{"formula": "Fe2Ni9Pb", "sg": "P4/mmm", "xc": "r2SCAN meta-GGA", "volume [Å³ per atom]": 11.7}
{"formula": "Al3B3N5Sb", "sg": "Cm", "xc": "r2SCAN+rVV10", "density of states within about 0.4 eV of the Fermi level [states/eV per atom]": 0.139}